{"formula": "gas-phase reaction CoCl(CO)4 → Co(CO)4 + Cl", "xc": "PBE0-D3(BJ)", "remark": "a ground state's spin is unsure", "Co-Cl bond length to the leaving ligand in the reactant [Å]": 2.244, "sum of Wiberg-Mayer bond orders to the leaving ligand": 0.46, "compliance-based force constant of the bond that breaks [N/m]": 181, "Bader charge of the leaving ligand in the reactant [e]": -0.51, "ΔE_elec for dissociation into unrelaxed fragments [kJ/mol]": 262}
{"formula": "low quartz (silica)", "case": "Cr at the Si position, most favourable atomic arrangement for each defect charge", "xc": "DD-r2SCAN", "remark": "not checked against measurements", "(+/0) CTL above the VBM [eV]": 2.29, "rate of change with pressure of ET − EV for the (+1/0) level [meV/GPa]": 47, "pressure coefficient of EC − ε(+1/0) [meV/GPa]": 82}
{"formula": "ZnS", "sg": "P63mc", "case": "inversion domain boundary of Holt's type on (10-10), after sliding sideways from the ideal structure", "xc": "PBEsol on r2SCAN geometries", "remark": "not checked against measurements", "fault energy per unit area [mJ/m²]": 2148}
{"formula": "IGZO (InGaZnO₄)", "sg": "P2/m", "case": "F interstitial paired with F at the O position, Ga and Zn ordered in rows, charge +2, spin 1, on the O site with 2 Ga and 2 Zn at a mean 1.99 Å, about C1 symmetry, nucleus: In with 6 O at 2.15 to 2.24 Å, 3.08 Å from the atom with the most spin", "xc": "r2SCAN on HSE06 geometries", "remark": "the defect's images may have set the spin's place; the isotropic part lacks core polarization", "indium-115 isotropic HFC constant [MHz]": -8.62, "anisotropic ¹¹⁵In hyperfine interaction constant b (A∥ = a + 2b) [MHz]": -0.21}
{"formula": "4H-silicon carbide", "sg": "P6₃mc", "case": "interstitial C, 4H, q = -1, Cs symmetry", "xc": "RPBE at r2SCAN's lattice", "d(C–C) at the defect [Å]": 1.431}
{"formula": "an extra O atom in amorphous WSi2", "case": "mean over cells, most stable site half filled in equilibrium with ideal triplet O2 gas", "xc": "RPBE on rescaled r2SCAN geometries", "remark": "not checked against measurements; the glass itself settled at a site, which makes this unsure; a learned potential made the glass", "common logarithm of the gas pressure p (bar) at 25 °C": -71.2, "common logarithm of the gas pressure p (bar) at 100 °C": -55.0, "common logarithm of the gas pressure p (bar) at 400 °C": -26.3}
{"formula": "reaction CoCl(CO)(g) + e⁻ → Co(CO)(g) + Cl⁻(g)", "xc": "ωB97M-V//ωB97X-D3(BJ)", "remark": "not checked against measurements; spin-contaminated", "thermochemical threshold Eth(0 K) [eV]": 1.14}
{"formula": "amorphous In-Ga-Zn oxide (In:Ga:Zn = 2:1:2)", "case": "O atom (bonded to 3 In at 2.05 to 2.10 Å), defect-free, quenched sample 3", "xc": "HSE06 on r2SCAN geometries", "remark": "such values missed their lab check; a learned potential made the glass", "nuclear quadrupole coupling constant C_Q of ¹⁷O [MHz]": 6.96}
{"formula": "amorphous In2O3", "case": "O atom (bonded to 4 In; 2.34 Å from the defect) at interstitial H (charge -1; as a hydroxyl; nearest metals In at 2.5 Å, In at 2.5 Å, In at 2.6 Å, In at 2.8 Å and In at 2.8 Å)", "xc": "LAK on r2SCAN geometries", "remark": "such values missed their lab check; a learned potential made the glass; it may ionize in a larger cell; metals trap two of the electrons, and in HSE06 such forms are almost never as stable as charge +1; includes a lasting rearrangement of the glass", "nuclear quadrupole coupling constant C_Q of ¹⁷O [MHz]": 3.78}
{"formula": "LaNiGa", "sg": "P21/c", "case": "r2SCAN structure, axes a < b < c", "xc": "r2SCAN + Boltzmann transport with a constant relaxation time", "remark": "this method missed its lab check on Hall coefficients for a constant mean free path", "direction-averaged ordinary low-field Hall coefficient RH at 295 K (negative for electrons) [×10⁻¹⁰ m³/C]": 0.637}
{"formula": "vaporization of solid WOCl₄ to WOCl₄(g)", "case": "chain structure, space group I4, 1 formula unit per primitive cell", "xc": "rev-vdW-DF2", "remark": "this method missed its lab check on differences between like compounds", "zero-point energy change on sublimation [kJ/mol]": -3.0}
{"formula": "step in which adsorbed TaBr₅ and adsorbed SiI₃ react to give adsorbed TaBr₄ and adsorbed SiBrI₃ on Si-terminated TaSi₂(101̄2)", "xc": "RPBE//rev-vdW-DF2", "remark": "this method puts whole depositions too far uphill", "reaction energy relative to isolated adsorbed species, without coadsorbate interactions [eV]": 0.34}
{"formula": "Al(CH₃CH(CH₂)CH₃)(Me-amd)* → Al(CH₃CH(CH₂)CH₃)* + Me-amd* on the Al/Ir-terminated IrAl(110) surface", "case": "Me-amd: N,N'-dimethylacetamidinate", "xc": "optB88-vdW//rev-vdW-DF2", "remark": "the same calculation in rev-vdW-DF2 missed its lab check", "activation barrier relative to the adsorbed reactant [eV]": 0.78}
{"formula": "second transition state in the aqueous cleavage of the Si-N bond of Si(NHSiH3)2F-NHSiH3 (a cluster model of silicon nitride) by HF with H3PO4", "case": "3 further explicit waters, etchant at 1 mol/L, its parts already together, associative path; at this point: 2 H transfers", "xc": "B3LYP-D4/C-PCM", "d(Si–N) for the bond to the leaving group [Å]": 1.856, "abs(ν_imag) [cm^-1]": 922}
{"formula": "aminated (001) monoclinic HfO₂ covered by 3.8 bridging NH₂ and 3.8 bridging OH per square nanometre", "case": "etch step *Hf + *NH2 + HI(g) → *Hf-I + NH3(g) (HI turning NH2 into NH3), 1.06 nm^2 surface supercell", "xc": "RPBE//r2SCAN+rVV10", "remark": "not checked against measurements; the surface is metastable, as it has a lower form", "reaction energy from the separated reactants to the separated products [eV]": -0.53, "reaction energy ΔE = E(separated products) − E(separated reactants), best site found [eV]": -0.34, "ΔE_rxn (separated reactants → adsorbed products, before desorption) [eV]": -0.77}
{"formula": "adsorbed gold cluster of 2 atoms on clean distorted cubic TaN(100)", "case": "most stable cluster geometry obtained, surface reaction not included", "xc": "r2SCAN+rVV10", "remark": "this method missed its lab check; the slab's magnetism may be an artefact; a cluster changed between flat and heaped in this method; the heaped form may be barely stable, or a saddle; a soft, vacancy-free slab, unlike the real crystal", "energy released per atom when isolated adatoms aggregate into the cluster (positive if exothermic) [eV]": 0.12, "E_detach (one atom to an isolated adatom) [eV]": 0.24, "E_form per atom (vs. bulk metal) [eV]": 0.43, "energy released per atom on forming the adsorbed cluster from free gas-phase atoms (positive if exothermic) [eV]": 3.39}
{"formula": "nickel disilicide (NiSi₂)", "sg": "Fm3̄m", "case": "Si monovacancy", "xc": "PBEsol", "remark": "the same calculation in r2SCAN missed its lab check on diffusion in compounds; which defect holds an off-stoichiometry is unsure", "effective energy of formation of the defect at 300 °C, stoichiometric crystal [eV]": 0.75}
{"formula": "zinc oxide (ZnO)", "case": "C at the O position, charge -1, spin 1/2, about C1 symmetry, nucleus: O with 4 Zn at 1.95 to 2.03 Å, 3.24 Å from the atom with the most spin, mean of 2 alike", "xc": "HSE06", "spin-up minus spin-down p occupation in the atom's PAW sphere [electrons]": 0.017}
{"formula": "Si-Si bond cleavage in Si(OH)₂F-SiH₃ (a cluster model of silicon) by OH⁻ in aqueous solution", "case": "associative attack at 1 molar etchant, with 3 more water molecules included explicitly", "xc": "ωB97M-V/C-PCM//B3LYP-D4", "remark": "this method missed its lab check", "G_rel of the reactant complex (RC) at 25 °C, with the infinitely separated reactants set to zero [kJ/mol]": -26.1, "G(TS1) − G(separated reactants) for Si–O formation at 25 °C [kJ/mol]": 12.7, "ΔG for forming the first intermediate, an adduct, from the separate reactants at 25 °C [kJ/mol]": -29.3, "free energy of the second transition state (Si–Si bond breaking) with respect to the isolated reactants at 25 °C [kJ/mol]": -9.4, "Gibbs free energy of the second intermediate (bond cleaved, new group on the central atom) relative to the separated reactants at 25 °C [kJ/mol]": -37.1, "ΔG‡ for H transfer via TS3 measured from the separated reactants at 25 °C [kJ/mol]": -33.7}
{"formula": "cubic trivanadium silicide", "lab value": "formation enthalpy = -154.9 kJ/mol (cubic)", "xc": "rev-vdW-DF2", "E_f [eV/atom]": -0.45}
{"formula": "MoOI₂* on Mo(321)", "xc": "r2SCAN+rVV10//rev-vdW-DF2", "remark": "the same calculation in rev-vdW-DF2 missed its lab check; a bond is so stretched that an adsorbate may be little more than its pieces; some starts fell apart, so it may be short-lived", "binding energy to the surface (negative if bound) [eV]": -7.83, "formation energy referenced to solid Mo and gas-phase HI, H₂O and H₂ [eV]": -7.03}
{"formula": "isolated system of one neutral yttrium atom and one neutral ruthenium atom", "case": "lowest electronic state found, head-on collision, vs. center-of-mass energy", "xc": "scalar-relativistic r2SCAN", "remark": "not checked against measurements", "classical turning point at 1000 eV [Å]": 0.665, "classical turning point at 3000 eV [Å]": 0.4725}
{"formula": "(11-24)[1-100] symmetric tilt grain boundary in AlB2-type TiB2", "xc": "PBEsol", "remark": "not checked against measurements; a lower structure may exist; the cut leaves faces that lie above the crystal's plain ones", "work of separation, W_sep [J/m^2]": 5.40}
{"formula": "amorphous oxide with a metal composition of In:Ga:Zn = 5:1:6", "case": "O atom (neighbours Ga at 1.89 Å (which has 5 O), Zn at 1.94 Å (4 O), Zn at 2.07 Å (5 O), In at 2.21 Å (5 O); 3.53 Å from the defect) at interstitial H (charge -1; as H on metal; nearest metals In at 1.9 Å, In at 1.9 Å, In at 2.8 Å, Zn at 3.0 Å and Zn at 3.2 Å)", "xc": "r2SCAN", "remark": "not checked against measurements; a learned potential made the glass; usually not the lowest form at this charge; without the cell's charged background, about 0.2 eV higher per unit of positive charge; with the core hole its sign may differ", "ΔEB(O 1s, initial state) with respect to the pristine-film O average [eV]": 0.06, "initial-state chemical shift of the O 1s XPS binding energy from the same atom's defect-free value [eV]": -0.48}
{"formula": "the reaction Si2H6* + I* → SiH3SiH2* + HI* on Si-terminated ZrSi2(021) (axes c < a < b)", "xc": "rev-vdW-DF2", "remark": "not checked against measurements; a pose with a barely broken bond is lower", "reaction energy relative to isolated adsorbed species, without coadsorbate interactions [eV]": 0.56}
{"formula": "amorphous In-Zn mixed oxide with a molar In-to-Zn ratio of 1:1", "case": "Zn atom (bonded to 4 O at 1.91 to 2.10 Å), defect-free, melt-quenched sample 4", "xc": "r2SCAN", "remark": "such values missed their lab check; a learned potential made the glass", "⁶⁷Zn quadrupole coupling C_Q (eQV_zz/h) [MHz]": 27.2, "quadrupole asymmetry parameter η": 0.31}
{"formula": "beta-silicon nitride", "case": "vanadium at the Si position, most favourable atomic arrangement for each defect charge", "xc": "HSE06", "remark": "not checked against measurements", "(+/0) CTL above the VBM [eV]": 1.15, "rate of change with pressure of ET − EV for the (+1/0) level [meV/GPa]": 12, "pressure coefficient of EC − ε(+1/0) [meV/GPa]": 1}
{"formula": "zinc-blende InP", "sg": "F-43m", "case": "vacancy of P, charge 0, spin 1/2, about D2d symmetry, nucleus: P with 4 In at 2.55 to 2.57 Å, 2.57 Å from the atom with the most spin, mean of 8 alike", "xc": "PBEsol on HSE06 geometries", "remark": "this charge is never the stable one; a mean over unlike nuclei or directions; the isotropic part lacks core polarization; in a test radical the isotropic part was over 25% off the all-electron value", "A_iso(³¹P) [MHz]": 77.4, "axial hyperfine parameter b of phosphorus-31 (with A∥ = a + 2b) [MHz]": 11.3}
{"formula": "the Σ51 (551)[1-10] symmetric tilt grain boundary in rock-salt ZrN", "xc": "PBEsol", "remark": "not checked against measurements", "GBE (grain boundary energy) [J/m^2]": 2.116}
{"formula": "atomic O on the Rh(111) surface", "case": "1.8 O atoms/nm², most stable site", "xc": "rev-vdW-DF2", "height of O relative to the top atomic plane of the clean surface [Å]": 1.28, "shortest d(O–Rh) [Å]": 1.99, "Bader charge on O [e]": -0.73}
{"formula": "adsorbed layer of Br atoms on Al-terminated Al₃Ti(110)", "case": "cell cross-section 1.4 nm^2", "xc": "r2SCAN+rVV10//rev-vdW-DF2", "remark": "not checked against measurements; the surface itself rearranges; may be far too high, as forms that rebuild the surface were set aside", "ΔEf per adsorbate at 8.6 nm^-2 vs. Br₂(g), mean [eV]": -1.92, "ΔEf per adsorbate at 10.0 nm^-2 vs. Br₂(g), mean [eV]": -1.74}
{"formula": "the gas-phase reaction InCl(NMe2)2 → In(NMe2)2 + Cl", "xc": "a collision-limit estimate on r2SCAN-D4//PBE0-D3(BJ)", "remark": "not checked against measurements; a structure keeps a stray imaginary mode", "log10 of an upper bound on the high-pressure rate constant in s⁻¹ at 200 °C": -23.6, "log10 of an upper bound on the high-pressure rate constant in s⁻¹ at 300 °C": -16.5, "log10 of an upper bound on the high-pressure rate constant in s⁻¹ at 400 °C": -11.5}